When Er3Pt4 [R-3] is calculated with r2SCAN meta-GGA, the shear elastic modulus is 34 GPa and the Young modulus is 95 GPa.
When CuMnS₂ [R3m] is calculated with r2SCAN meta-GGA, the mass per unit volume is 4.45 g/cm3, the energy above the lowest-energy combination of other phases is 30 meV/atom, the cohesive energy (E_coh) is 3.94 eV atom⁻¹ and the density of states at the Fermi energy is 0.49 per eV per atom.